r2SCAN+rVV10 run on PaOF3 (Pnma) finished: calculated band gap = 3.66 eV
r2SCAN+D4 run on ordered NbI3.5Cl0.5 (Cc) finished: volume = 36.4 Å³/atom
DFT (r2SCAN) run on CuNi2Cl7 (P2/c) finished: density = 2.84 g/cm³, energy above competing phases = 49 meV/atom, cohesive energy = 3.06 eV/atom
r2SCAN+rVV10 run on NaLi4I5 (P3m1) finished: calculated least direct gap = 3.92 eV
DFT (r2SCAN) run on CePt3B (P4mm) finished: density = 14.89 g/cm³, energy above competing phases = -69 meV/atom, cohesive energy = 6.41 eV/atom, states at Fermi level = 0.48 per eV per atom
hybrid DFT (HSE06) run on Be2PN3 (Cmc21) finished: formation energy = -1.06 eV/atom
DFT (r2SCAN) run on BaCa2Lu2O6 (Cmcm) finished: formation energy = -3.42 eV/atom
r2SCAN+U+rVV10 run on CoPO3F (P63mc) finished: density = 3.86 g/cm³, energy above competing phases = 16 meV/atom
DFT (r2SCAN) run on NaNiH3 (Pm-3m) finished: largest atomic moment = 0.84 μB, magnetisation = 0.00 T, lead of parallel spins over the best other order = -53 meV per magnetic atom
DFT (r2SCAN) run on RbKFe2S4 (P-4m2) finished: magnetic moment = 0.00 μB/atom
HSEsol run on BaGa2SnS6 (P1) finished: magnetic moment = 0.00 μB/atom
r2SCAN+U run on CsFeF4 (I-42m) (remark: the magnetic order is undecided) finished: largest atomic moment = 3.85 μB, magnetisation = 0.41 T, lead of parallel spins over the best other order = 0.2 meV per magnetic atom
hybrid DFT (HSE06) run on Rb2AuSn (I-42m) finished: calculated least direct gap = 0.94 eV
hybrid DFT (HSE06) run on K3BaCu7S6 (C2/m) finished: calculated band gap = 1.15 eV
G0W0 from r2SCAN (with r2SCAN's spin-orbit coupling added) run on BiAs2Te3I3 (P31m) finished: calculated least direct gap by G0W0 with spin-orbit coupling = 1.29 eV, calculated excess of the least direct gap over the band gap by G0W0 with spin-orbit coupling = 0.06 eV
DFT-PBE run on TmFe2Si2 (I4/mmm) finished: volume = 14.6 Å³/atom
DFT (r2SCAN) run on ScMg5Cu3 (C222) finished: energy above competing phases = 23 meV/atom, cohesive energy = 2.80 eV/atom, states at Fermi level = 0.41 per eV per atom
DFT (r2SCAN) run on V3CAs (Cmcm) finished: bulk modulus = 201 GPa
DFT (r2SCAN) run on CaLaNi10 (P-4m2) finished: density = 7.81 g/cm³, energy above competing phases = 184 meV/atom, cohesive energy = 4.35 eV/atom, states at Fermi level = 0.93 per eV per atom
DFT (r2SCAN) run on CsGaO2 (C2/c) finished: density = 4.52 g/cm³, energy above competing phases = 89 meV/atom, cohesive energy = 4.21 eV/atom
r2SCAN+U+rVV10 run on CsMnCl4 (R-3) finished: largest atomic moment = 3.77 μB, magnetisation = 0.27 T, lead of parallel spins over the best other order = 26 meV per magnetic atom
DFT (r2SCAN) run on LiHfTiO4 (Imma), NM calculation finished: density = 6.07 g/cm³, cohesive energy = 6.58 eV/atom, states at Fermi level = 0.336 per eV per atom
DFT-PBEsol run on ZrMn4As2 (P42/mnm) finished: largest atomic moment = 1.22 μB, magnetisation = 0.00 T, size of the spin polarisation at Fermi level = 0.0 %, lead of parallel spins over the best other order = -29 meV per magnetic atom
r2SCAN+rVV10 run on CdSi4P4Te (P21/m) finished: density = 3.29 g/cm³, energy above competing phases = 41 meV/atom, cohesive energy = 3.93 eV/atom